InBi in P2/m, ordered, space group P2/m, 42% unlike pairs by r2SCAN meta-GGA (remark: doubtful) => relative energy taking the P2/m atomic ordering with 50% unlike-species pairs as zero 12.49 meV atom⁻¹